Computed values

Formula, Symmetry, System, Theory, Remark, Result
zinc-blende ZnSe, "F-43m, No. 216", "Zn-site Ca, 1 in 16", r2SCAN meta-GGA, -, lattice constant a 5.720 Å; mean distance from the doped site to its 4 nearest neighbours 2.756 Å; change in volume per atom 2.929 %
scheelite-type BiLiF4, -, "F-site S, 1 in 16", HSE06 hybrid DFT, -, lattice constant a 5.395 Å; lattice constant c 11.41 Å; mean distance from the doped site to its nearest neighbour 2.510 Å; change in volume per atom 5.555 %
In3PAs2, "P21, No. 4", -, r2SCAN meta-GGA, -, lattice constant a 4.265 Å; lattice constant b 7.001 Å; lattice constant c 11.28 Å
Li2CrCl4, C2/c, "Cd substituting for Li (6-fold site), 1 in 8", r2SCAN meta-GGA, not the ground state, lattice constant a 10.26 Å; lattice constant b 10.28 Å; lattice constant c 7.521 Å; mean distance from the doped site to its 6 nearest neighbours 2.633 Å; change in volume per atom 2.896 %
SnSeTe, "Pnma, No. 62", "Sn-site Bi, 1 in 8", r2SCAN meta-GGA, -, lattice constant a 16.39 Å; lattice constant b 4.117 Å; lattice constant c 5.983 Å; mean distance from the doped site to its 6 nearest neighbours 3.013 Å; change in volume per atom -0.921 %
Sn3TaS8, "P-3m1, No. 164", -, r²SCAN+D3(BJ), -, lattice constant a 3.587 Å; lattice constant c 23.75 Å
ZnLiFrSe2, "I-4m2, No. 119", -, DFT (PBEsol), -, lattice constant a 4.182 Å; lattice constant c 14.65 Å; density 5.875 g/cm³; mean distance to the nearest neighbour 2.759 Å; mean distance from Zn to its 4 nearest neighbours 2.519 Å
Ac2NOCl, "P3m1, No. 156", -, HSE06 hybrid DFT, -, lattice constant a 4.218 Å; lattice constant c 7.581 Å
Mo3Nb2Ti, "Cmm2, No. 35", -, r2SCAN meta-GGA, -, lattice constant a 3.194 Å; lattice constant b 4.541 Å; lattice constant c 13.66 Å; density 8.738 g/cm³; mean distance to the nearest neighbour 2.726 Å; shortest distance between two atoms 2.694 Å
MgCdSe2, P3m1, "P substituting for Se (site 5 of 6), 1 in 24", r2SCAN meta-GGA, -, lattice constant a 4.294 Å; lattice constant c 20.72 Å; mean distance from the doped site to its 4 nearest neighbours 2.569 Å; change in volume per atom -0.095 %
HfZr2TaSe8, C2/m, -, r²SCAN+D3(BJ), -, lattice constant a 25.58 Å; lattice constant b 3.692 Å; lattice constant c 6.409 Å
Al4Ga3P2As5, "R3m, No. 160", "As-site Sn (site 1 of 5), 1 in 15", r2SCAN meta-GGA, -, lattice constant a 3.978 Å; lattice constant c 68.64 Å; mean distance from the doped site to its 4 nearest neighbours 2.572 Å; change in volume per atom 1.236 %
SrSb2Se4, "Fdd2, No. 43", -, r2SCAN meta-GGA, -, lattice constant a 12.97 Å; lattice constant b 13.77 Å; lattice constant c 9.185 Å
PdPt2Co, "P4/mmm, No. 123", "Pd-site Mn, 1 in 8", r2SCAN meta-GGA, -, lattice constant a 2.722 Å; lattice constant c 7.673 Å; mean distance from the doped site to its 12 nearest neighbours 2.771 Å; change in volume per atom -0.008 %
Sn4Zn3CaSr2, "P-4m2, No. 115", -, r2SCAN meta-GGA, -, lattice constant a 4.704 Å; lattice constant c 12.05 Å
Al2B3N5, "I-4m2, No. 119", "B-site Si (site 2 of 2), 6.67% Si", r2SCAN meta-GGA, -, lattice constant a 2.761 Å; lattice constant c 20.17 Å; mean distance from the doped site to its 4 nearest neighbours 1.749 Å; change in volume per atom 1.699 %
GaZn2AgO4, "I-42m, No. 121", -, r2SCAN meta-GGA, -, lattice constant a 4.840 Å; lattice constant c 8.589 Å
RuMo2Te4, "P-1, No. 2", -, r2SCAN meta-GGA, -, lattice constant a 7.103 Å; lattice constant b 7.111 Å; lattice constant c 7.236 Å; density 7.359 g/cm³; mean distance to the nearest neighbour 2.671 Å; shortest distance between two atoms 2.655 Å
ordered Sn0.1875Ge0.4375Si0.375, "Cm, No. 8", "Ge-site Ga (site 2 of 7), 1 in 14", r2SCAN meta-GGA, -, lattice constant a 26.87 Å; lattice constant b 4.033 Å; lattice constant c 7.051 Å; mean distance from the doped site to its 4 nearest neighbours 2.535 Å; change in volume per atom -0.209 %
ZnSrSi, "P63/mmc, No. 194", "Si-site Ge, 1 in 8", r2SCAN meta-GGA, -, lattice constant a 4.282 Å; lattice constant c 9.032 Å; mean distance from the doped site to its 3 nearest neighbours 2.506 Å; change in volume per atom 0.307 %
Ba2AuGa3Al4, P-4m2, -, r2SCAN meta-GGA, -, lattice constant a 4.543 Å; lattice constant c 11.00 Å
Sr7In3O2, P2/m, "Ge substituting for In (next to 2 In and 10 Sr), 1 in 6", r2SCAN meta-GGA, -, lattice constant a 5.122 Å; lattice constant b 5.227 Å; lattice constant c 12.84 Å; mean distance from the doped site to its 12 nearest neighbours 3.565 Å; change in volume per atom -1.778 %
SnMn3, "P63/mmc, No. 194", -, DFT (PBEsol), -, lattice constant a 5.368 Å; lattice constant c 4.248 Å; density 8.883 g/cm³; mean distance to the nearest neighbour 2.495 Å; mean distance from Mn to its 12 nearest neighbours 2.644 Å
B2 NiAl, Pm-3m, "Zn substituting for Al, 12.5% Zn", r2SCAN meta-GGA, -, lattice constant a 2.860 Å; mean distance from the doped site to its 8 nearest neighbours 2.495 Å; change in volume per atom -0.104 %
Sn2Zn2Ba3, "C2/m, No. 12", "Ba-site Cs (8-fold site), 1 in 12", r2SCAN meta-GGA, -, lattice constant a 12.65 Å; lattice constant b 5.133 Å; lattice constant c 8.208 Å; mean distance from the doped site to its 8 nearest neighbours 3.707 Å; change in volume per atom 0.855 %
TiLa3Sb5, "P63/mcm, No. 193", "Sb-site As (8-fold site), 1 in 20", r2SCAN meta-GGA, -, lattice constant a 9.574 Å; lattice constant c 6.315 Å; mean distance from the doped site to its 8 nearest neighbours 3.255 Å; change in volume per atom -0.907 %
RbKMgCl4, I4mm, -, HSE06 hybrid DFT, -, lattice constant a 5.000 Å; lattice constant c 15.99 Å
Hf2PbCaO6, "Imm2, No. 44", -, HSE06 hybrid DFT, -, lattice constant a 5.791 Å; lattice constant b 8.064 Å; lattice constant c 5.744 Å
Ni3Co2Fe3, "P3m1, No. 156", "Fe-site Mn (site 1 of 3), 8.33% Mn", DFT (PBEsol), doubtful, lattice constant a 2.461 Å; lattice constant c 16.10 Å; mean distance from the doped site to its 12 nearest neighbours 2.453 Å; change in volume per atom -0.416 %
ZnLaSi, "Cmcm, No. 63", -, r2SCAN meta-GGA, -, lattice constant a 4.201 Å; lattice constant b 7.278 Å; lattice constant c 8.841 Å; density 5.710 g/cm³; mean distance to the nearest neighbour 2.711 Å; mean distance from Si to its 3 nearest neighbours 2.426 Å
Co2FeScSb2, "Pmn21, No. 31", "Fe-site Ru, 1 in 4", r2SCAN meta-GGA, -, lattice constant a 4.210 Å; lattice constant b 8.314 Å; lattice constant c 5.932 Å; mean distance from the doped site to its 10 nearest neighbours 2.768 Å; change in volume per atom 0.239 %
Mg5Pd, P31m, "Pt substituting for Pd, 1 in 12", r2SCAN meta-GGA, -, lattice constant a 5.283 Å; lattice constant c 4.813 Å; mean distance from the doped site to its 12 nearest neighbours 2.962 Å; change in volume per atom -0.241 %